Within r2SCAN with HSE06 band edges, a Si substitutional on Ga in huntite-type NdGa<sub>3</sub>(BO<sub>3</sub>)<sub>4</sub> is found to have a unpaired electrons (charge +1) of 0.00, a unpaired electrons (charge 0) of 1 and a unpaired electrons (charge -1) of 0.00.
Within r2SCAN with HSE06 band edges, a Cl substitutional on O in olivine Mg<sub>2</sub>GeO<sub>4</sub> (site 8d at 0.16 0.52 0.27, in the growth that favours it most) is found to have a formation energy with Fermi level at valence band top (charge +1) of -1.44 eV, a formation energy with Fermi level at valence band top (charge 0) of 3.18 eV and a formation energy with Fermi level at valence band top (charge -1) of 7.58 eV.
The (11-20) surface of Sr3CaMnO6 (space group R-3c) (ending in 2 Sr over 2 O) was studied in r2SCAN+U, where its surface energy equals 1.04 J/m2.
Within r2SCAN, the (101) surface plane of Ti<sub>4</sub>NbC<sub>4</sub> (space group I4/m) (Ti termination above C and Ti) is found to have an outer atoms move out from slab middle (Ti) of -0.15 Å.